{"compound": "LuNiAl₄ intermetallic", "space_group": "Cmcm, No. 63", "method": "PBE", "unit-cell edge length a [Å]": 4.027, "unit-cell edge length b [Å]": 15.15, "unit-cell parameter c [Å]": 6.638}
{"compound": "BN₂Sb", "space_group": "P-62m, No. 189", "method": "r²SCAN+rVV10", "calculated band gap Eg [eV]": 0.00}
{"compound": "Pb4As2S5Te2", "space_group": "R-3m", "method": "SCAN", "calculated band gap Eg [eV]": 0.40}
{"compound": "barium aluminum hafnium oxide (BaAl₂HfO₆)", "space_group": "R32, No. 155", "method": "PBEsol", "volumetric mass density [g/cm³]": 7.164, "⟨dNN⟩ [Å]": 1.994, "unit-cell edge length a [Å]": 5.342, "unit-cell parameter c [Å]": 13.11, "⟨d⟩ from the Ba site to its 3 NNs [Å]": 2.491}